DFT results

1. reduced-density amorphous InGaZnO₄ (ρ = 5.24 g cm⁻³), O atom (neighbours Zn at 1.87 Å (which has 3 O), Zn at 1.98 Å (4 O), Zn at 2.08 Å (4 O), In at 2.20 Å (3 O); 2.55 Å from the defect) at an O vacancy (charge 0; the missing O was bonded to 3 In and 1 Zn; nearest metals In at 1.5 Å, In at 2.0 Å, Zn at 2.8 Å, In at 2.8 Å and In at 3.3 Å): r2SCAN with a full core hole (remark: such values missed their lab check; a learned potential made the glass) shift in the O K-edge absorption threshold with respect to the same atom without the defect 0.14 eV, defect-induced shift of the same atom's O K-edge absorption centroid -0.04 eV
2. K + I system (two neutral atoms in free space), lowest-energy spin-unrestricted solution found: scalar-relativistic r2SCAN net number of unpaired electrons at 2.2 Å 0.00, net number of unpaired electrons at 2.4 Å 0.00, net number of unpaired electrons at 2.6 Å 0.00